Q: What does revTPSS give for Ge₂SnTa (space group P3m1)?
A: The DOS within ~0.4 eV of EF is 0.517 states/eV per atom.

Task: estimate the LDA result for HfSe₆Te₂Zr₃ (space group P3m1).
Answer: DOS within ~0.4 eV of EF 0.242 states/eV per atom

Task: estimate the GGA-PBEsol result for IrMo₂Ni (space group Pmmm).
Answer: DOS within ~0.4 eV of EF 0.772 states/eV per atom

Q: What does GGA-PBEsol give for Al₃Mg₃O₂SSb₃ (space group Cm) (remark: doubtful: the cell's symmetry or starting geometry may have kept it from a lower structure)?
A: The DOS within ~0.4 eV of EF is 0.119 states/eV per atom.

Q: What does GGA-PBEsol give for N₂VW (space group P-6)?
A: The DOS within ~0.4 eV of EF is 0.472 states/eV per atom, the G_Hill is 251.7 GPa, the E_VRH is 618.8 GPa, the elastic constant C11 is 711.6 GPa, the elastic constant C12 is 187.7 GPa and the elastic constant C13 is 187.9 GPa.

Q: What does r²SCAN give for Ti2Rh2Co3Ni (space group Fmmm)?
A: The DOS within ~0.4 eV of EF is 1.013 states/eV per atom, the max. Γ phonon freq. (computed cell) is 291.4 cm^-1 and the TiRhCo₂–TiRhNi₂ mixing energy (P4/mmm endmembers as reference) is 7.183 meV per atom.

Task: estimate the HSE03 result for La2Ir2Ni (space group C2/m).
Answer: DOS within ~0.4 eV of EF 0.460 states/eV per atom

Task: estimate the r²SCAN-L result for Cl₆FrPt (space group R-3m).
Answer: DOS within ~0.4 eV of EF 1.346 states/eV per atom

Q: What does r²SCAN give for Mo₈NbTa (space group P-1)?
A: The DOS within ~0.4 eV of EF is 0.483 states/eV per atom, the max. Γ phonon freq. (computed cell) is 266.8 cm^-1 and the TaMo₄–NbMo₄ mixing energy (I4/m endmembers as reference) is 0.021 meV per atom.

Q: What does r²SCAN+SOC give for Hf₃Mo₂N₆W (space group R32)?
A: The DOS within ~0.4 eV of EF is 0.395 states/eV per atom.

Q: What does r²SCAN give for NNbTi₃ (space group Pm-3m)?
A: The DOS within ~0.4 eV of EF is 0.605 states/eV per atom.

Q: What does LDA (VWN) give for BaInO3 (space group Pm-3m)?
A: The DOS within ~0.4 eV of EF is 0.904 states/eV per atom.

Task: estimate the r²SCAN+SOC result for AlB2-type scandium diboride.
Answer: DOS within ~0.4 eV of EF 0.270 states/eV per atom

Task: estimate the HSE06+D3(BJ) result for Re5S6Se4 (space group Cm).
Answer: DOS within ~0.4 eV of EF 0.220 states/eV per atom

Task: estimate the r²SCAN+SOC result for HfN₆Ta₂Ti₃ (space group P-6m2).
Answer: DOS within ~0.4 eV of EF 0.378 states/eV per atom

Task: estimate the LDA result for In₃NSb₂ (space group P3m1).
Answer: DOS within ~0.4 eV of EF 0.192 states/eV per atom

Task: estimate the LDA result for ZrReSn2S8 (space group C2/m).
Answer: DOS within ~0.4 eV of EF 0.488 states/eV per atom

Task: estimate the GGA-PBEsol result for Ca4GeP (space group P4/mmm).
Answer: DOS within ~0.4 eV of EF 0.392 states/eV per atom

Task: estimate the LDA result for CuGaZr₄ (space group I422).
Answer: DOS within ~0.4 eV of EF 1.082 states/eV per atom

Task: estimate the LDA result for CHfMoN₂Zr (space group Cmcm).
Answer: DOS within ~0.4 eV of EF 0.535 states/eV per atom

Task: estimate the r²SCAN result for AuRh (space group Fddd).
Answer: DOS within ~0.4 eV of EF 0.832 states/eV per atom, spin polarization P close to the Fermi level -37.00 % and largest on-site spin moment 1.039 Bohr magnetons

Task: estimate the LDA result for MoNbW₁₀ (space group P-1).
Answer: DOS within ~0.4 eV of EF 0.465 states/eV per atom

Task: estimate the r²SCAN result for Ba5CaSr3Mg3 (space group Cmm2).
Answer: DOS within ~0.4 eV of EF 1.152 states/eV per atom, max. Γ phonon freq. (computed cell) 166.1 cm^-1 and Ba₂SrMg–Ca₂SrMg mixing energy (P4/mmm endmembers as reference) 7.268 meV per atom

Task: estimate the HSE result for L12 Co₃Ta (space group Pm-3m).
Answer: DOS within ~0.4 eV of EF 0.388 states/eV per atom and max. Γ phonon freq. (computed cell) 312.5 cm^-1

Q: What does HSE06+D3(BJ) give for NbPtS₈Sn₂ (space group P2/m)?
A: The DOS within ~0.4 eV of EF is 0.214 states/eV per atom.

Q: What does MS2 give for Ta2TiAl9 (space group Fmmm)?
A: The DOS within ~0.4 eV of EF is 0.263 states/eV per atom.

Task: estimate the r²SCAN+rVV10 result for MoNi₄ReTi₆ (space group I4/mmm).
Answer: DOS within ~0.4 eV of EF 0.967 states/eV per atom

Q: What does r²SCAN+rVV10 give for Cr₃CuIr₂Zr₆ (space group Cmmm)?
A: The DOS within ~0.4 eV of EF is 0.684 states/eV per atom, the spin polarization P close to the Fermi level is -41.06 % and the largest on-site spin moment is 2.386 Bohr magnetons.

Q: What does SCAN+rVV10 give for TiTe₂ (titanium(IV) telluride) (space group Cm)?
A: The DOS within ~0.4 eV of EF is 0.561 states/eV per atom.

Task: estimate the GGA-PBEsol result for La₆O₂Pb₃ (space group I4/mmm).
Answer: DOS within ~0.4 eV of EF 0.578 states/eV per atom, G_Hill 29.49 GPa, E_VRH 76.26 GPa, elastic constant C11 95.02 GPa, elastic constant C12 50.07 GPa and elastic constant C13 37.15 GPa

Task: estimate the HSE result for AgAl₂Co₂ (space group Cm).
Answer: DOS within ~0.4 eV of EF 0.262 states/eV per atom, spin polarization P close to the Fermi level -1.80 % and largest on-site spin moment 1.946 Bohr magnetons

Q: What does LDA give for CuAu-I-type MnPd?
A: The DOS within ~0.4 eV of EF is 0.518 states/eV per atom and the largest on-site spin moment is 3.601 Bohr magnetons.
Measurements on MnPd (CuAuI type, P4/mmm) find an ordered moment of 4.4 μB (for Mn, 298 K, neutron diffraction).